Crystal  System  Method  Remark  ¹¹⁵In quadrupolar coupling constant C_Q [MHz]
low-density a-InGaZnO4 model with ρ = 4.75 g·cm⁻³  In atom (bonded to 4 O; to 5 O without the defect; 3.37 Å from the defect) at an O vacancy holding two H (charge +2; as one H on metal and a hydroxyl; the missing O was bonded to 2 In and 1 Zn; nearest metals In at 2.0 Å, Zn at 2.5 Å, Zn at 2.8 Å, Zn at 3.7 Å and Ga at 4.0 Å)  HSE06 on r2SCAN geometries  such values missed their lab check, which had only other elements; a learned potential made the glass; includes a lasting rearrangement of the glass  -318